HSE run on olivine-type Al2MgS4, sulfur on the aluminum site, 4c (0.41, 0.25, 0.91) (remark: further charges may be stable) finished: transition level (+1/+3) above Ev = 0.24 eV, transition level (+1/+3) below Ec = 3.83 eV, donor level (0/+1) above Ev = 1.55 eV, donor level (0/+1) below Ec = 2.51 eV, acceptor level (-1/0) above Ev = 1.79 eV, acceptor level (-1/0) below Ec = 2.27 eV